Within r²SCAN, Cd4AgP3 [P4/mmm] is found to have a ΔH_f of 0.0 eV per atom.